F-terminated amorphous HfO$_{2}$ (6.7 F nm⁻²), surface Hf atom (bonded to 5 O and F; 4.0 Å below the adsorbate-free surface's top heavy atom) beside reacted SiCl4 (split into Cl3Si (on O) and Cl (on Hf)), areal coverage of 0.84 per square nanometer by HSE06 ΔSCF on r2SCAN+rVV10 geometries (remark: its lab check passed, but had no case like this; one small patch, and a learned potential made the glass; the surface is metastable, as it has a lower form; its calibration, in a metal, may not carry over; other products may be lower; less sure for a transition metal in a compound) => Hf 4f7/2 binding energy (referenced to the vacuum level of the adsorbate-free surface, calibrated to one measured line) 22.57 eV